DFT results

Crystal  System  Functional  Remark  B_H [GPa]  Arithmetic mean of the Voigt and Reuss shear moduli [GPa]
Pca2₁ HfO2 with 6.25% Ag on cation sites, compensated by vacancies on 4.69% of O sites  fully relaxed Hf30Ag2O61 supercell, one special quasi-random structure  LDA  not checked against measurements; uncertain, as one strain is very soft  183  69
polar orthorhombic ZrO2 (Pca2₁) with C on 1.56% of anion sites, charge-compensated by vacancies on 1.56% of O sites  supercell of Zr32CO62, σ_ij = 0 for all components  GGA-PBEsol  not checked against measurements  211  96
Pca2₁ ZrO2 with 12.5% Ho on cation sites, compensated by vacancies on 3.12% of O sites  fully relaxed Zr28Ho4O62 supercell, one special quasi-random structure  HSE06  not checked against measurements; a more distorted form of the stress-free polar phase is lower  202  91
polar Pca2₁ phase of HfO2 with 3.12 cat.% Y and F on 1.56% of anion sites  fully relaxed Hf31YO63F supercell, one special quasi-random structure  HSE06  not checked against measurements  218  116
polar o-phase ZrO2 (Pca2_1) doped with Sr on 3.12% of cation sites, with 1.56% of the O sites vacant for charge compensation and a further 1.56% vacant uncompensated  fully relaxed Zr31SrO62 supercell, one special quasi-random structure  GGA-PBEsol  not checked against measurements  196  94
ZrO2 in the tetragonal P42/nmc structure with Y replacing 6.25% of the cations and H replacing 3.12% of the anions  fully relaxed Zr30Y2O62H2 supercell, one special quasi-random structure  r2SCAN+rVV10  not checked against measurements  189  76